Computed values

Calculations on wurtzite InN (space group P63mc) (+2.4% biaxial strain in the (0001) plane) with PET-OMat-S (machine-learned potential) yield an energy relative to the unstrained cell of 12.68 meV/atom and a mean in-plane stress, positive in tension of 5.206 GPa.
Calculations on divanadium hydride (V2H) (space group I4_1/amd) (ε_biax = -3% in the (001) plane) with MACE-MPA-0 (machine-learned potential) yield an energy relative to the unstrained cell of 14.82 meV/atom and a mean in-plane stress, positive in tension of -7.831 GPa.
Calculations on HgCd2Te3 (space group I-4m2) (-2.4% (001) biaxial strain, out-of-plane dimension fixed) with PET-OMAD-S (machine-learned potential) yield an energy relative to the unstrained cell of 11.18 meV/atom and a mean in-plane stress, positive in tension of -2.303 GPa.
With vdW-DF, we obtain for barium calcium tungstate (Ba2CaWO6) (space group I4/m) (-4.5% (110) biaxial strain, out-of-plane dimension fixed) an energy relative to the unstrained cell of 61.49 meV/atom and a mean in-plane stress, positive in tension of -15.77 GPa.
Calculations on CrTiHf2N4 (space group P2/m) (+3% (100) biaxial strain, out-of-plane dimension fixed) with MACE-MPA-0 (machine-learned potential) yield an energy relative to the unstrained cell of 27.48 meV/atom and a mean in-plane stress, positive in tension of 13.30 GPa.
Calculations on a sheet of PdTaNbS6 (+2% biaxial strain in its plane) with MACE-MPA-0 (machine-learned potential) yield an energy relative to the unstrained cell of 10.80 meV/atom and a mean in-plane stress, positive in tension of 2.507 N/m.
Calculations on TiO2 (space group Fd-3m) (+1.5% biaxial strain in the (001) plane) with PET-OMAD-S (machine-learned potential) yield an energy relative to the unstrained cell of 2.035 meV/atom and a mean in-plane stress, positive in tension of 0.903 GPa.
Calculations on Ga4TeSeS2 (space group P3m1) (under uniaxial strain of +2% in the [1-100] direction) with PBE+D3(BJ) yield an energy relative to the unstrained cell of 2.373 meV/atom and a uniaxial stress, positive in tension of 1.613 GPa.
With LDA, we obtain for ReO3-type tungsten trioxide (ε_biax = -2% in the (110) plane) an energy relative to the unstrained cell of 16.50 meV/atom and a mean in-plane stress, positive in tension of -10.21 GPa.
Calculations on platinum disulfide (PtS2) (space group P-3m1) (ε_biax = -1% in the (0001) plane) with PET-MAD-S 1.6+D3(BJ) (machine-learned potential) (remark: doubtful: it relaxed to a cell whose proportions differ from the given one's by over 8%) yield an energy relative to the unstrained cell of 2.188 meV/atom and a mean in-plane stress, positive in tension of -1.861 GPa.
With r2SCAN+rVV10, we obtain for 1T-tin diselenide (space group P-3m1) (under uniaxial strain of +0.5% in the [1-100] direction) an energy relative to the unstrained cell of 0.175 meV/atom and a uniaxial stress, positive in tension of 0.490 GPa.
Calculations on Zn5S4Se (space group I-4m2) (+2.4% (001) biaxial strain, out-of-plane dimension fixed) with Stillinger-Weber (force field) yield an energy relative to the unstrained cell of 12.02 meV/atom and a mean in-plane stress, positive in tension of 3.810 GPa.
Calculations on Os2P2NCl (space group Pc) (-2.25% uniaxial strain along [010]) with LDA yield an energy relative to the unstrained cell of 9.194 meV/atom and a uniaxial stress, positive in tension of -9.678 GPa.
Calculations on Bi3Eu (space group P4/mmm) (ε_biax = -0.75% in the (001) plane) with r²SCAN (remark: doubtful: the k-mesh, or the interpolation on it, may be too coarse) yield an energy relative to the unstrained cell of 0.284 meV/atom and a mean in-plane stress, positive in tension of -0.315 GPa.
Calculations on InV4C3 (space group P6_3/mmc) (+4.5% (0001) biaxial strain, out-of-plane dimension fixed) with PET-OMAD-S (machine-learned potential) yield an energy relative to the unstrained cell of 57.33 meV/atom and a mean in-plane stress, positive in tension of 17.54 GPa.
Calculations on HfWCSi (space group R3m) (+1% uniaxial strain along [1-100]) with MACE-MPA-0 (machine-learned potential) yield an energy relative to the unstrained cell of 0.879 meV/atom and a uniaxial stress, positive in tension of 1.993 GPa.
With PBEsol, we obtain for antiperovskite Ca3SnO (space group Pm-3m) (+2.25% shear strain between [001] and [110]) an energy relative to the unstrained cell of 1.766 meV/atom and a shear stress of 1.210 GPa.
With GFN1-xTB (tight binding), we obtain for beta-silicon nitride (+1.6% (11-20) biaxial strain, out-of-plane dimension fixed) an energy relative to the unstrained cell of 8.106 meV/atom and a mean in-plane stress, positive in tension of 6.918 GPa.
Calculations on 24R-SiC (space group R3m) (+2% biaxial strain in the (0001) plane) with MACE-MPA-0 (machine-learned potential) yield an energy relative to the unstrained cell of 14.68 meV/atom and a mean in-plane stress, positive in tension of 10.78 GPa.
With PET-MAD-S 1.6 (machine-learned potential), we obtain for PbFCl (space group P6_3/mmc) (under uniaxial strain of +0.5% in the [0001] direction) an energy relative to the unstrained cell of 0.062 meV/atom and a uniaxial stress, positive in tension of 0.183 GPa.
Calculations on ScGaMgO4 (space group R3m) (+4.5% biaxial strain in the (10-10) plane, other dimensions held) with PET-MAD-S 1.6 (machine-learned potential) yield an energy relative to the unstrained cell of 48.09 meV/atom and a mean in-plane stress, positive in tension of 13.90 GPa.
Calculations on Si3Ge2Sn (space group P3m1) (under uniaxial strain of +0.5% in the [0001] direction) with GFN1-xTB (tight binding) yield an energy relative to the unstrained cell of 0.232 meV/atom and a uniaxial stress, positive in tension of 0.599 GPa.
Calculations on Cd2SSe (space group P3m1) (under uniaxial strain of -1.5% in the [0001] direction) with Stillinger-Weber (force field) yield an energy relative to the unstrained cell of 1.846 meV/atom and a uniaxial stress, positive in tension of -1.496 GPa.
With SevenNet-l3i5 (machine-learned potential), we obtain for Ir3TiO8 (space group C2/m) (under uniaxial strain of +2.4% in the [010] direction) an energy relative to the unstrained cell of 5.828 meV/atom and a uniaxial stress, positive in tension of 7.397 GPa.